Computed values

HSE06 run on KCuSi10O21 (#13) finished: computed minimum direct band gap = 3.20 eV
RPBE run on La4Bi2O (#139), (001) surface finished: non-dissociative N2 adsorption energy with the RPBE functional = -0.27 eV
RPBE run on La2In3Bi3 (Pmmm), (112) surface finished: ΔE_N (RPBE) = 0.39 eV
r2SCAN run on Ba2RhH6 (#139), (101) surface finished: surface energy per unit area = 0.48 J/m2
r2SCAN run on RbBaTa2Nb3O9 (P4mm) finished: net spin moment = 0.00 μB/atom
r2SCAN+rVV10 run on PdTe15S7O52(SO4) (#1) finished: formation energy from the elements = -1.24 eV atom⁻¹
r2SCAN run on Pr2MgO4 (I4/mmm) finished: formation energy from the elements = -3.25 eV atom⁻¹
r2SCAN run on Pd6HgAl (#225) finished: net spin moment = 0.00 μB/atom
r2SCAN run on Pd2GaSn3 (I-42d) finished: bulk modulus B = 91 GPa
r2SCAN run on Hf6TeO14 (#2) finished: net spin moment = 0.00 μB/atom
r2SCAN run on TiTaAl2 (#123) finished: net transport spin polarization along the majority-spin direction = 0.00 %, smallest principal plasma frequency = 5.53 eV, intraband plasma frequency maximised over crystal directions = 5.72 eV, resistivity–mean free path product = 9.8 10⁻¹⁶ Ω m², resistivity–mean free path product along the most favorable axis = 9.1 10⁻¹⁶ Ω m², highest ρλ among the transport axes = 10.2 10⁻¹⁶ Ω m²
r2SCAN run on LiNiAlBr6 (C2) finished: density = 4.11 g/cm³, energy relative to competing phases = 26 meV per atom, cohesive energy of the solid = 3.16 eV atom⁻¹